ZrCu2Al5 (space group I4/mmm), (116) surface | r2SCAN meta-GGA | work function φ 4.20 eV
BaTi2As2O (space group P4/mmm), (103) surface | DFT-LDA | work function φ 3.17 eV
Mn2Co3Si (space group Cmmm), (100) surface | r2SCAN meta-GGA | work function φ 4.53 eV
AlFe<sub>3</sub>Zr<sub>2</sub> (10-11) surface (space group P6<sub>3</sub>/mmc, No. 194) | r2SCAN meta-GGA | work function φ 3.50 eV
Mo2NiB2 (space group Immm), (121) surface, no spin | DFT (PBEsol) | work function φ 4.63 eV
Zn<sub>11</sub>La<sub>3</sub> (101) surface (space group Immm, No. 71) | r²SCAN+rVV10 | work function φ 3.76 eV
Ba24NiSn7O40 (space group I-4), (100) surface | r2SCAN meta-GGA | work function φ 3.37 eV
GdNi2Sn2 (space group P4/nmm), (100) surface | r2SCAN meta-GGA | work function φ 4.25 eV
bcc elemental iron (110) surface | r2SCAN meta-GGA | work function φ 4.87 eV; vs measured: work function = 5.05 eV (bcc, single crystal, (110) face)
WSi (110) surface (space group P4/nmm, No. 129) | r2SCAN meta-GGA | work function φ 4.52 eV
antiperovskite SnSc<sub>3</sub>C (110) surface | r²SCAN+rVV10 | work function φ 2.74 eV
Nb<sub>2</sub>TiB<sub>4</sub> (112) surface (space group Immm, No. 71) | r2SCAN meta-GGA | work function φ 4.25 eV
NaMoN2 (space group Pbca), (101) surface | r2SCAN meta-GGA | work function φ 3.01 eV
V<sub>5</sub>GeSi<sub>2</sub> (102) surface (space group I4/mcm, No. 140) | r2SCAN meta-GGA | work function φ 4.33 eV
Sr2Rh2Ga (space group C2/c), (110) surface | r²SCAN+rVV10 | work function φ 2.53 eV
Mo<sub>2</sub>Er<sub>2</sub>C<sub>3</sub> (001) surface (space group C2/m, No. 12) | r2SCAN meta-GGA | work function φ 4.26 eV
Zn<sub>2</sub>PtTi (211) surface (space group Fm-3m, No. 225) | DFT-LDA | work function φ 4.58 eV
Hf<sub>2</sub>YN<sub>3</sub> (10-11) surface (space group P-3m1, No. 164) | DFT (PBEsol) | work function φ 2.42 eV
Cu<sub>8</sub>As (301) surface (space group I4/mmm, No. 139) | r2SCAN meta-GGA | work function φ 4.83 eV
ScAgAl5 (space group P4/mmm), (113) surface | r2SCAN meta-GGA | work function φ 4.28 eV
MoHfC<sub>2</sub> (10-14) surface (space group R-3m, No. 166) | r2SCAN meta-GGA | work function φ 3.63 eV
HfBeSi (space group P63/mmc), (10-12) surface | r2SCAN meta-GGA | work function φ 4.52 eV
HfNb2B4 (space group Immm), (112) surface | r2SCAN meta-GGA | work function φ 4.15 eV
Nd<sub>2</sub>LiSi<sub>2</sub> (201) surface (space group P4/mbm, No. 127) | r2SCAN meta-GGA | work function φ 3.43 eV
Zr4PTe5 (space group C2/m), (100) surface | r2SCAN meta-GGA | work function φ 4.73 eV
BaCaZn (space group Cmcm), (010) surface | r²SCAN+rVV10 | work function φ 2.41 eV
AlPd<sub>6</sub> (10-14) surface (space group R-3m, No. 166) | r²SCAN+rVV10 | work function φ 4.88 eV
PtBiSe (100) surface (space group P2<sub>1</sub>3, No. 198) | RPBE | work function φ 4.29 eV
Pt<sub>3</sub>Sr<sub>2</sub> (010) surface (space group Cmce, No. 64) | r2SCAN meta-GGA | work function φ 2.64 eV
Ti<sub>3</sub>CdN<sub>2</sub> (10-12) surface (space group P6<sub>3</sub>/mmc, No. 194) | DFT-LDA | work function φ 3.69 eV
Ga<sub>2</sub>PdHf (103) surface (space group Pnma, No. 62) | r2SCAN meta-GGA | work function φ 4.22 eV
SnNb (100) surface (space group P2<sub>1</sub>3, No. 198) | r2SCAN meta-GGA | work function φ 4.12 eV